First-principles data

[r2SCAN+rVV10] Ba2CdO3 (space group Immm): calculated density = 6.48 g/cc, signed distance to the hull of all other phases (positive above) = 70 meV/atom, cohesive energy of the solid = 4.66 eV atom⁻¹
[r2SCAN+rVV10] CsBa₂₀O₂₀ (space group Fmmm): calculated density = 4.94 g/cc, signed distance to the hull of all other phases (positive above) = 98 meV/atom, cohesive energy of the solid = 5.16 eV atom⁻¹, D(EF) = 0.04 per eV per atom